Calculated properties

Task: estimate the rev-vdW-DF2 result for an ordered monolayer of the thiol C10H5F17S (R-SH → RS* + ½ H2, R = 1H,1H,2H,2H-perfluorodecyl) on bare Cu(100) (3.16 molecules per nm², 1 per cell) (remark: this kind of calculation missed its lab check; without the metal adatoms that real thiolates bind; such changes were mostly too negative).
Answer: Φ_coated − Φ_uncoated 0.17 eV